BaPd2O4 (P21/m) / r2SCAN / harmonic average of the effective mass of holes over crystal directions: 1.013 m_0
C$_2$H$_8$N$_6$NiS$_2$ (P2$_1$/c), at 4 GPa / rVV10 (remark: doubtful) / harmonic average of the effective mass of holes over crystal directions: 5.518 m_0
Ga$_4$Se$_3$S (P6$_3$mc) / r²SCAN+D3(BJ) / harmonic average of the effective mass of holes over crystal directions: 0.357 m_0
cadmium magnesium sulfide CdMgS$_2$ (I-42d), in the PbMgS$_2$ lattice / r2SCAN / harmonic average of the effective mass of holes over crystal directions: 0.587 m_0
Ge2ZnO3 (P21/m) / rev-vdW-DF2 / harmonic average of the effective mass of holes over crystal directions: 1.162 m_0
C$_7$H$_8$N$_2$O$_2$ (P-1) / rVV10 (remark: doubtful) / harmonic average of the effective mass of holes over crystal directions: 2.760 m_0
C-type lutetium pyrosilicate, at 1.5 GPa / r2SCAN / harmonic average of the effective mass of holes over crystal directions: 2.710 m_0
Ca$_4$H$_6$BrCl (C2/m), uniaxial [010] strain of +1.5% / MS0 / harmonic average of the effective mass of holes over crystal directions: 0.311 m_0
C$_7$H$_4$Cl$_2$O (P2$_1$), -3% biaxial strain parallel to (001) / r²SCAN+D4 (remark: doubtful) / harmonic average of the effective mass of holes over crystal directions: 2.574 m_0
C$_7$H$_8$S (P2$_1$), +3.6% (010) biaxial strain, out-of-plane dimension fixed / LDA / harmonic average of the effective mass of holes over crystal directions: 5.371 m_0
Y2TaNbO8 (P2) / optB88-vdW / harmonic average of the effective mass of holes over crystal directions: 1.846 m_0
SbIn$_3$S$_4$Te$_2$ (Cm) / HSE06 (remark: doubtful) / harmonic average of the effective mass of holes over crystal directions: 1.191 m_0
beryllium magnesium telluride BeMg$_2$Te$_3$ (Cmc2$_1$) / TASK / harmonic average of the effective mass of holes over crystal directions: 0.491 m_0 / median of the energy distribution of optical transitions: 6.859 eV
C$_{18}$H$_{10}$Cl$_2$Sb$_2$ (P2$_1$/c) / r²SCAN+D3(BJ) / harmonic average of the effective mass of holes over crystal directions: 2.499 m_0
CdI2-type silicon disulfide (P-3m1), [0001], [11-20] shear strain component = +6.75% / vdW-DF2 (remark: doubtful) / harmonic average of the effective mass of holes over crystal directions: 1.076 m_0
Mg2Nb2O7 (C2/m) / rMS-RPBEl / harmonic average of the effective mass of holes over crystal directions: 1.566 m_0
SnC$_2$O$_4$ (tin(II) oxalate) (C2/c) / vdW-DF-cx (remark: doubtful) / harmonic average of the effective mass of holes over crystal directions: 1.401 m_0
BeAu2SiTeSe3 (P1) / BEEF-vdW / harmonic average of the effective mass of holes over crystal directions: 0.268 m_0
CS$_2$ (carbon disulfide) (P4$_2$/mnm), at 2 GPa / r²SCAN+rVV10 (remark: doubtful) / harmonic average of the effective mass of holes over crystal directions: 0.759 m_0
Sr3Ga2As4 (C2/c), +1.6% biaxial strain in the (100) plane, other dimensions held / r2SCAN / harmonic average of the effective mass of holes over crystal directions: 0.264 m_0 / energy difference ΔE with respect to the unstrained lattice: 4.559 meV per atom / average of the two in-plane principal stresses (tension taken as positive): 1.728 GPa
barium strontium tin bromide BaSrSn$_2$Br$_{12}$ (R-3m) / r2SCAN / harmonic average of the effective mass of holes over crystal directions: 2.536 m_0
Lu$_2$SeO$_5$ (Aem2) / rVV10 / harmonic average of the effective mass of holes over crystal directions: 1.858 m_0
C$_{10}$H$_8$N$_2$S (P-1) / TM / harmonic average of the effective mass of holes over crystal directions: 3.371 m_0
Pb$_3$Cd$_2$S$_2$Te$_3$ (Cm) / r2SCAN / harmonic average of the effective mass of holes over crystal directions: 0.301 m_0